DFT results

Calculations on CaYIr4 in F-43m with r2SCAN yield an atomic volume of 18 Å³/atom.